Calculated properties

* hexagonal Zn3Cu2Hf3 (P-62m), neutral Xe at an interstitial site, supercell size: 24 atoms, reference: pure elements: HSE06 hybrid DFT (remark: doubtful: it includes the strain energy of another functional's geometry) formation energy 6.2 eV